DFT results

[r2SCAN ΔSCF on r2SCAN+rVV10 geometries] hydroxylated monoclinic HfO2(-111), with 2.3 terminal OH and 2.3 bridging OH per nm², surface Hf atom (bonded to 6 O, and to Cl of the adsorbate; 1.5 Å below the adsorbate-free surface's top heavy atom; one of 2 alike) beside reacted SiMeCl3 (split into CH3Cl2Si (on Hf and O) and Cl (on Hf)), coverage 0.76 per nm² (remark: its lab check passed, but had no case like this; its calibration, in a metal, may not carry over; other products may be lower; less sure for a transition metal in a compound): Hf 4f7/2 binding energy (referenced to the vacuum level of the adsorbate-free surface, calibrated to one measured line) = 21.41 eV